compound  case  functional  remark  result
OH-terminated amorphous SiO2 (4.1 OH nm⁻²)  reaction O-[C3H9Si]* + Mn(iPr-amd)2 → O-Mn(iPr-amd)* + [C3H9Si]iPr-amd (Mn(iPr-amd)2 = bis(N,N'-diisopropylacetamidinato)manganese) at a full inhibitor layer of (dimethylamino)trimethylsilane (bound by SiMe3(NMe2) + H* → SiC3H9* + C2H7N; 2.8 per nm²), less one molecule per cell,, 1.45 nm² surface unit cell  optB88-vdW//r2SCAN+rVV10  not checked against measurements; a higher saddle may lie on the way; an unconfirmed saddle; crowded by its periodic images; one patch of a glass that a learned potential made; the slab has a lower form  activation barrier relative to the adsorbed state 2.94 eV
bare TiN(100)  reaction [C4H9S]* + RuCpEt(CO)2 → [C4H9S]Ru(C5H5)Et(CO)* + CO (RuCpEt(CO)2 = dicarbonyl(cyclopentadienyl)(ethyl)ruthenium) at a full inhibitor layer of butanethiol (bound by BuSH → C4H9S* + ½ H2; 5.6 per nm²), 1.78 nm² cell  optB88-vdW//r2SCAN+rVV10  not checked against measurements; from a constrained structure, not a true saddle; its electronic state is in doubt; the reference layer relaxed to a lower form  activation barrier relative to the adsorbed state 5.45 eV
pristine Cu(100)  reaction Ru(EtCp)2 → C14H17Ru* + H* (by C-H scission; Ru(EtCp)2 = bis(ethylcyclopentadienyl)ruthenium) at a full inhibitor layer of aniline (bound by aniline → C6H6N* + ½ H2; 3.9 per nm²), less one molecule per cell,, 1.01 nm² surface unit cell  r2SCAN+rVV10  not checked against measurements; crowded by its periodic images; the inhibitors move aside, over an unknown barrier  activation barrier relative to the adsorbed state 1.63 eV
amorphous WO3 with an OH density of 4.1 nm⁻², as a model of native W oxide  reaction C5H13O2Si* + H2 → C5H14O2Si + H* at a full inhibitor layer of trimethoxy(propyl)silane (bound by Si(nPr)(OMe)3 + H* → SiC5H13O2* + CH4O; 2.0 per nm²), 1.46 nm² surface unit cell  r2SCAN+rVV10  this method missed its lab check on layers' densities and losses; one patch of a glass that a learned potential made; the saddle covers only part of the step  activation barrier relative to the adsorbed state 2.45 eV; ETS − E(separated reactants) 2.40 eV
amorphous Ta2O5 at 4.7 OH·nm⁻² bearing the O-Ru(EtCp)* species left when Ru(EtCp)(dmpd) reacts with O-H* and loses its dmpd ligand as Hdmpd  reaction Ru(EtCp)* + H2 → RuH* + EtCpH, 1.27 nm² surface unit cell  r2SCAN+rVV10  not checked against measurements; a bond of the adsorbed molecule is much longer than in the gas; from a constrained structure, not a true saddle; one patch of a glass that a learned potential made; the precursor's own reaction is doubtful; the slab has a lower form  activation barrier relative to the adsorbed state 0.81 eV
pristine Ru(0001)  reaction Co(iPr-amd)2 → Co(iPr-amd)* + iPr-amd* (Co(iPr-amd)2 = bis(N,N'-diisopropylacetamidinato)cobalt), 1.57 nm² surface unit cell  RPBE//r2SCAN+rVV10  r2SCAN+rVV10 missed its lab check on barriers; a higher saddle may lie on the way; crowded by its periodic images; the adsorbed molecule has a nearly broken bond  activation barrier relative to the adsorbed state -0.51 eV
Si(100)-(2×1), with one H on each dimer atom, carrying the product of MoOF4 → MoOF4* (with new covalent bonds, with further changes of bonds)  reaction MoF4(μ-O)* + H2 → MoHF3(μ-O)* + HF, 1.18 nm² surface unit cell  r2SCAN+rVV10  not checked against measurements; a higher saddle may lie on the way; other bonds change too; the precursor's own reaction is doubtful; the saddle may be that of another motion  activation barrier relative to the adsorbed state 0.89 eV; ETS − E(separated reactants) 0.77 eV; largest barrier from a minimum on the path itself 1.33 eV
a-Si3N4 slab terminated by NH2 (4.3 nm⁻²) and NH (4.3 nm⁻²)  reaction N-H* + Al(iBu)3 → N-Al(iBu)2* + isobutane (Al(iBu)3 = triisobutylaluminium), 2.33 nm² surface unit cell  HSE06-D3(BJ)//r2SCAN+rVV10  r2SCAN+rVV10 missed its lab check on barriers; a lower path may exist; its edge-sharing tetrahedra may be unusually reactive; one patch of a glass that a learned potential made; the slab has a lower form  activation barrier relative to the adsorbed state 1.18 eV; ETS − E(separated reactants) -0.97 eV
pristine W(110)  reaction MoO2Cl2 → MoO2Cl2* (between the inhibitors) at a full inhibitor layer of butanethiol (bound by BuSH → C4H9S* + ½ H2; 6.1 per nm²), less one molecule per cell,, 1.48 nm² surface unit cell  rev-vdW-DF2//r2SCAN+rVV10  not checked against measurements; the adsorbed precursor is ionized, so this holds only at about one per cell; the inhibitors move aside, over an unknown barrier; the reference layer relaxed to a lower form; the top may be a constrained point on the way into the layer  activation barrier relative to the adsorbed state 0.32 eV
amorphous HfO2 surface with an OH density of 6.7 nm⁻² and chemisorbed O-Co(C5H5)* formed when cobaltocene reacts at O-H* and releases CpH  reaction Co(C5H5)* + H2 → CoH(C5H5)* + H* (with that H on an atom that held the fragment), 1.19 nm² surface unit cell  rev-vdW-DF2//r2SCAN+rVV10  not checked against measurements; one patch of a glass that a learned potential made; the precursor's own reaction is doubtful; the reference surface relaxed to a lower form  activation barrier relative to the adsorbed state 0.71 eV; ETS − E(separated reactants) 0.64 eV; E(adsorbed products) − E(separated reactants), with the surface annealed 0.29 eV
bare cubic TaN(100), distorted  reaction Ru(C6H6)(chd) → C12H13Ru* + H* (by C-H scission, on the surface's metal atoms; Ru(C6H6)(chd) = (benzene)(1,3-cyclohexadiene)ruthenium), 1.54 nm² surface unit cell  RPBE//r2SCAN+rVV10  r2SCAN+rVV10 missed its lab check on barriers; a higher saddle may lie on the way; a lower path may exist; a structure isn't fully relaxed; crowded by its periodic images; its electronic state is in doubt; the adsorbed molecule has a nearly broken bond; the ideal slab's distortion is peculiar to this cell  activation barrier relative to the adsorbed state 0.94 eV
H-capped germanium (100)-(2×1) surface, one H on each atom of the dimers  reaction MoO2Cl2 → MoO2Cl* + Cl*, 1.28 nm² surface unit cell  r2SCAN+rVV10  this method missed its lab check on barriers; a lower path may exist  activation barrier relative to the adsorbed state 1.75 eV; ETS − E(separated reactants) 1.28 eV